cobalt blue (CoAl2O4), (100) surface; HSE06, as a correction to r²SCAN+rVV10; HSE06 ionization potential 5.47 eV; HSE06 electron affinity of the most stable surface 0.38 eV
Pb3SnTe4(01-18) surface (R-3m); HSE06, as a correction to r²SCAN+rVV10; HSE06 ionization potential 4.32 eV; HSE06 electron affinity of the most stable surface 3.57 eV
Y(SeO3)F (P21/c), (011) surface; HSE06, as a correction to r²SCAN+rVV10 (remark: about 0.8 eV more on a face of like energy); HSE06 ionization potential 8.00 eV; HSE06 electron affinity of the most stable surface 2.19 eV
Bi2OSe2 (R-3m), (0001) surface; HSE06, as a correction to r²SCAN+rVV10; HSE06 ionization potential 5.44 eV; HSE06 electron affinity of the most stable surface 5.04 eV
stannite Cu2CdSiTe4(001) surface; HSE06, as a correction to r²SCAN+rVV10; HSE06 ionization potential 4.94 eV; HSE06 electron affinity of the most stable surface 3.64 eV
La2CoGaO6(11-20) surface (R-3); HSE06, as a correction to r²SCAN+rVV10; HSE06 ionization potential 7.26 eV; HSE06 electron affinity 3.55 eV
Zn3MoN4 (Pmn21), (010) surface; HSE06, as a correction to r²SCAN+rVV10; HSE06 ionization potential 6.15 eV; HSE06 electron affinity of the most stable surface 2.85 eV
Sc2Br3(001) surface (C2/m); HSE06, as a correction to r²SCAN+rVV10 (remark: about 0.7 eV less on a face of like energy); HSE06 ionization potential 4.83 eV; HSE06 electron affinity 3.74 eV
P2Te2O9 (Cc), (010) surface; HSE06, as a correction to r²SCAN+rVV10 (remark: a learned potential puts a cut that couldn't be used 0.10 J/m² lower); HSE06 ionization potential 9.01 eV; HSE06 electron affinity of the most stable surface 3.81 eV
Ga3SbTe3(010) surface (Cm); HSE06, as a correction to r²SCAN+rVV10 (remark: about 0.4 eV more on a face of like energy); HSE06 ionization potential 4.86 eV; HSE06 electron affinity of the most stable surface 4.14 eV
MgZn2Te3(010) surface (Cc); HSE06, as a correction to r²SCAN+rVV10; HSE06 ionization potential 5.90 eV; HSE06 electron affinity of the most stable surface 3.31 eV
Cu3TaTe2Se2(110) surface (Cmm2); HSE06, as a correction to r²SCAN+rVV10; HSE06 ionization potential 4.70 eV; HSE06 electron affinity of the most stable surface 2.92 eV
Cu2BeGeTe4(100) surface (I-4); HSE06, as a correction to r²SCAN+rVV10; HSE06 ionization potential 4.92 eV; HSE06 electron affinity 4.24 eV
Ag2CdSiSe3S (Cm), (001) surface; HSE06, as a correction to r²SCAN+rVV10; HSE06 ionization potential 5.39 eV; HSE06 electron affinity of the most stable surface 3.79 eV
CdAlSbSe(11-20) surface (R3m); HSE06, as a correction to r²SCAN+rVV10; HSE06 ionization potential 5.40 eV; HSE06 electron affinity 4.13 eV
CdAlSbTe(11-20) surface (R3m); HSE06, as a correction to r²SCAN+rVV10; HSE06 ionization potential 5.37 eV; HSE06 electron affinity 3.59 eV
defect chalcopyrite zinc gallium telluride(102) surface; HSE06, as a correction to r²SCAN+rVV10; HSE06 ionization potential 5.58 eV; HSE06 electron affinity 3.93 eV
MgC2S2O6F6 (R-3), (0001) surface; HSE06, as a correction to r²SCAN+rVV10; HSE06 ionization potential 9.23 eV; HSE06 electron affinity of the most stable surface 0.30 eV
aluminum monoselenide (AlSe) (R-3m), (0001) surface; HSE06, as a correction to r²SCAN+rVV10; HSE06 ionization potential 5.66 eV; HSE06 electron affinity of the most stable surface 3.93 eV
Sn2O3 (P21/c), (100) surface; HSE06, as a correction to r²SCAN+rVV10; HSE06 ionization potential 5.65 eV; HSE06 electron affinity of the most stable surface 3.16 eV
Ni2ScSbO6(11-20) surface (R3); HSE06, as a correction to r²SCAN+U+rVV10 (remark: from the mean of two faces 0.3 eV apart); HSE06 ionization potential 8.03 eV; HSE06 electron affinity of the most stable surface 3.55 eV
gadolinium tantalate (GdTaO4) (P2/c), (110) surface; HSE06, as a correction to r²SCAN+rVV10; HSE06 ionization potential 8.61 eV; HSE06 electron affinity 2.94 eV
Li2NbOF5(10-1) surface (Cm), against: InP; HSE06, as a correction to r²SCAN+rVV10; HSE06 ionization potential 10.34 eV; HSE06 electron affinity 4.24 eV
NiVF6(01-12) surface (R-3); HSE06, as a correction to r²SCAN+rVV10 (remark: about 0.6 eV more on a face of like energy); HSE06 ionization potential 9.16 eV; HSE06 electron affinity 5.84 eV